Computed values

[DFT-r2SCAN] ZrTe2O8 (P2), temperature: 700, phases: crystal: volume of the crystal at 700 K, by ab initio dynamics = 13.10 Å³ per atom